DFT results

Q: What does B2GP-PLYP-D3(BJ)//ωB97X-D3(BJ) give for the EI fragmentation pathway InH + e⁻ → In⁺ + H + 2e⁻ (gas phase) (remark: not checked against measurements)?
A: The reaction threshold energy from thermochemistry at 0 K is 8.10 eV.

Task: estimate the r2SCAN-D4//ωB97X-D3(BJ) result for the gas-phase dissociative electron attachment e⁻ + SiMe(NMe2)2 → Si(NMe2)2 + CH3⁻ (remark: not checked against measurements).
Answer: reaction threshold energy from thermochemistry at 0 K 1.93 eV